Calculated properties

| Crystal | Symmetry | Case | Method | Remark | net spin magnetisation per cell [Bohr magnetons] | Maximum site-projected spin moment [Bohr magnetons] |
|---|---|---|---|---|---|---|
| stannite silver zinc tin sulfide | - | Gd on the Ag site (Gd_Ag), 1 in every 8 substituted | r²SCAN | doubtful | 6.839 | 6.997 |
| AgYSrSe3 | C2/m, #12 | neutral antisite Se on the Ag sublattice (Se_Ag), 36-site supercell | r²SCAN | - | 1 | 0.233 |